First-principles data

FeSe (P4/nmm) (element: Fe) was studied in PBEsol+U+V, where its mean U by linear response equals 5.64 eV, its mean V to the ligands by linear response equals 0.24 eV and its d share of the valence-band top by PBEsol+U+V equals 28 %.